Formula	Space group	Case	Method	Remark	EA [eV]
CuGaOS(110)	#14	8.9 Å thick	PBEsol	-	4.23
InAlPAs(010)	#8	6.1 Å thick	WC	-	4.72
LaO$_2$(010)	#12	6.1 Å thick	PBEsol	-	1.23
In$_4$Se$_3$S	-	antimony replacing selenium (site 3 of 3) in a sheet, substitution level 1/12	HSE06	doubtful	5.45
Rb$_3$HCl$_2$	-	thin (11$\bar{2}$0)-oriented layer, ~9 Å thick ({110} of the parent cubic lattice), outermost Rb replaced by K	HSEsol	-	0.83
Cs2MgBr4	I4/mmm	(100) surface, 10.7 Å film	SCAN+rVV10	-	1.64
Sr$_2$In$_2$O$_5$	-	thin (100)-oriented layer, roughly 14 angstroms thick, using the ordered phase's crystallographic axes	HSE06	-	2.04
NaSnBr3	Cmc21	sheet, 1 layer	LDA	-	4.38
SiGe(001)	#51	slab thickness 16.6 Å, H-passivated	HSE06	-	3.56
K$_2$CdCl$_4$(100)	#12	22.9 Å thick	PBEsol	-	2.42
CaCuAs(110)	#109	4.3 Å thick	PBEsol	-	3.83
Cu$_2$SiS$_3$(110)	#36	16.3 Å thick	PBEsol	-	4.32
Bi2AsS2	C2/m	(010) surface, 6.1 Å film	LDA	-	4.57
InGeTe$_3$	#162	free-standing 2D crystal, 4 monolayers	SG4	-	4.55
hafnium pentatelluride (HfTe$_5$)	#8	free-standing 2D crystal, 1 layer thick	LDA	doubtful	4.56
AsS$_2$	#5	free-standing 2D crystal, 3 monolayers	r²SCAN+D3(BJ)-ATM	-	3.66
K$_2$MnI$_5$(100)	#107	4.2 Å thick	vdW-DF	-	5.24
Ge2Si5C	Cm	(010) surface, 7.3 Å film	HSEsol	-	4.26
Hf2PtSe4Te2	Cm	sheet, 1 layer	HISS	doubtful	4.36
Hf$_3$S$_3$Se$_2$Te	#146	free-standing 2D crystal, 1 layer thick	HSEsol	-	4.79
SrNiF$_6$(11$\bar{2}$0)	#166	10.7 Å thick	r²SCAN+rVV10	-	7.55
chalcopyrite InGaAs$_2$(110)	-	10.4 Å thick	PBEsol	-	4.12
Sr3SiO	Pnma	(100) surface, 7.1 Å film	r²SCAN+rVV10	-	1.81
Ba$_2$OsH$_6$(111)	#225	4.6 Å thick	HSE06	-	0.81